DFT results

At the DFT-LDA level, HfZrSn$_{2}$O$_{8}$ [Immm] shows a hole mass (harmonic mean over directions) of 1.659 m_e.

At the mTASK level, Rb$_{2}$AuBr [R3m] (remark: doubtful) shows a hole mass (harmonic mean over directions) of 5.695 m_e.

At the r2SCAN meta-GGA level, Sn$_{5}$SSe$_{2}$Te$_{2}$ [R3m] (remark: doubtful: the gap is so narrow that the bands may be inverted) shows a hole mass (harmonic mean over directions) of 2.024 m_e.

According to r2SCAN meta-GGA, YRhH6 [R-3m] has a hole mass (harmonic mean over directions) of 0.265 m_e, a shear modulus (Hill average) of 48.39 GPa, a Young's modulus (Hill average) of 121.3 GPa, an elastic constant C11 of 167.2 GPa and an elastic constant C12 of 45.03 GPa.

At the TPSS level, LaAlS$_{2}$ [P2$_{1}$/m] shows a hole mass (harmonic mean over directions) of 0.849 m_e.

According to rVV10, Mo$_{3}$WS$_{12}$ [P4] has a hole mass (harmonic mean over directions) of 1.372 m_e, a shear modulus (Hill average) of 16.43 GPa, a Young's modulus (Hill average) of 42.86 GPa, a highest zone-centre vibration of the computed cell of 532.8 cm⁻¹ and a Poisson's ratio (Hill average) of 0.304.

At the r2SCAN meta-GGA level, Be$_{2}$CdS$_{2}$Se [Cmc2$_{1}$] shows a hole mass (harmonic mean over directions) of 0.448 m_e.

At the DFT-LDA level, Cd$_{4}$SbAsI$_{2}$ [I-4] shows a hole mass (harmonic mean over directions) of 0.535 m_e and an energy of mixing from Cd2AsI and Cd2SbI in the I-42d structure of 1.334 meV/atom.